DFT results

The reaction N-H* + InMe3 → N-InMe2* + CH4 (first ligand exchange) on α-cristobalite SiO2(101) with 4.9 NH2 per nm² (1.63 nm² cell) was studied in transition-state theory on HSE06-D3(BJ)//r2SCAN+rVV10 (remark: r2SCAN+rVV10 missed its lab check on barriers; the surface is metastable, as it has a lower form), where its log10 of the first-order rate constant in s⁻¹ for barrier crossing from the adsorbed state at 100 °C equals -4.3, its log10 of the first-order rate constant in s⁻¹ for barrier crossing from the adsorbed state at 200 °C equals -0.7, its log10 of the first-order rate constant in s⁻¹ for barrier crossing from the adsorbed state at 300 °C equals 1.7 and its log10 of the first-order rate constant in s⁻¹ for barrier crossing from the adsorbed state at 400 °C equals 3.3.

Within transition-state theory on r2SCAN+rVV10, the reaction SiCl2(g) + Cl* → SiCl3* (insertion in a surface bond) at a surface Ge atom next to Ge on Cl-terminated Si(001)-(2×1) (2.36 nm² simulation cell) (remark: not checked against measurements) is found to have a log₁₀ of the first-order rate constant for reaction from the adsorbed state, in s⁻¹, at 800 °C of 10.9.

Within transition-state theory on RPBE//r2SCAN+rVV10, the etch step COF2(g) → COF (on 2 Si) + F (on 1 Si) (COF2 breaking its C-F bond) on p(2×2) asymmetric-dimer reconstruction of bare Si(100) (in-plane supercell area: 1.18 nm2) (remark: not checked against measurements) is found to have a log10 of the first-order rate constant in s⁻¹ for reaction of the adsorbed reactant at 25 °C of 5.5, a log10 of the first-order rate constant in s⁻¹ for reaction of the adsorbed reactant at 250 °C of 8.5 and a log10 of the first-order rate constant in s⁻¹ for reaction of the adsorbed reactant at 600 °C of 10.1.